Calculated properties

rev-vdW-DF2 gives SnGeO3 (C2/m) (+0.75% biaxial strain in the (001) plane) a theoretical smallest valence-to-conduction band gap at the same k-point of 1.194 eV.
B3PW91 predicts that Ge3Si (P3m1) (-4.5% biaxial strain in the (0001) plane, other dimensions held) has a theoretical smallest valence-to-conduction band gap at the same k-point of 1.835 eV.
rSCAN predicts that LuYO3 (P3m1) (P3m1 order with 33% unlike pairs) (remark: doubtful: it includes the strain energy of another functional's geometry) has a formation energy per atom of -3.86 eV atom⁻¹.
r2SCAN gives CaV4O8 (R-3m) a largest local spin magnetic moment μ_spin of 1.548 Bohr magnetons.